First-principles data

With DFT (PBE), we obtain for TaNb2P3 (I4/mmm) (at 8 GPa) a density of states within about 0.2 eV of the Fermi level of 0.705 states/eV per atom.
With DFT (PBEsol), we obtain for Ag3La3Si2Ge (P-6) (biaxial ε_∥ = -0.5%, (0001) plane) (remark: doubtful) a density of states within about 0.2 eV of the Fermi level of 0.197 states/eV per atom.
Calculations on Nb2CAs MAX phase (P63/mmc) (biaxial ε_∥ = -1.5%, (0001) plane) with TPSS yield a density of states within about 0.2 eV of the Fermi level of 0.376 states/eV per atom.
With r2SCAN+rVV10, we obtain for Sn2Ba2O5Te (I422) (external pressure of 2 GPa) a density of states within about 0.2 eV of the Fermi level of 0.133 states/eV per atom.
With DFT (PBE), we obtain for Ta2V3Mo3 (Pmm2) a density of states within about 0.2 eV of the Fermi level of 1.050 states/eV per atom.
Calculations on Pb2BiNbO6 (P4/mmm) (on the lattice of Ba2BiNbO6) with DFT (PBEsol) yield a density of states within about 0.2 eV of the Fermi level of 0.189 states/eV per atom.
Calculations on TaWCo4 (F-43m) (spins ferromagnetic) with DFT (LDA) yield a density of states within about 0.2 eV of the Fermi level of 1.729 states/eV per atom and a largest spin moment on one atom of 0.000 μB.
Calculations on SrK3 (Pm-3m) with optB88-vdW yield a density of states within about 0.2 eV of the Fermi level of 1.019 states/eV per atom and a mean Fermi velocity of 5.248 10⁵ m/s.
With RPBE, we obtain for TaB (Fm-3m) a density of states within about 0.2 eV of the Fermi level of 0.190 states/eV per atom and a mean Fermi velocity of 6.095 10⁵ m/s.
With PBEsol+SOC, we obtain for In4Ag3 (I4/mmm) a density of states within about 0.2 eV of the Fermi level of 0.352 states/eV per atom.
With DFT (PBE), we obtain for SnSi2CGe2 (Cm) (biaxial ε_∥ = -1.2%, (001) plane) (remark: doubtful) a density of states within about 0.2 eV of the Fermi level of 0.190 states/eV per atom.
Calculations on NaBi (P4/mmm) with DFT (PBEsol) yield a density of states within about 0.2 eV of the Fermi level of 0.386 states/eV per atom and a mean Fermi velocity of 10.08 10⁵ m/s.